Simulation summary

Calculations on hexagonal ScGe (P63/mmc, No. 194) with GGA-PBEsol yield a net magnetic moment μ of 0.0 Bohr magnetons per atom.
Calculations on triclinic RuInSi2P5 (P1, No. 1) with r2SCAN meta-GGA yield a net magnetic moment μ of 0.0 Bohr magnetons per atom.